Compound  Space group  Functional  Result
SrCoGa4  Pmma  DFT-r2SCAN  mean Bader basin volume (Sr) 18.9 Å³; mean Bader basin volume (Co) 14.8 Å³; mean Bader basin volume (Ga) 19.2 Å³
Y₃Ni₈Ag  R3m  DFT-r2SCAN  mean Bader basin volume (Y) 14.0 Å³; mean Bader basin volume (Ni) 14.2 Å³; mean Bader basin volume (Ag) 18.0 Å³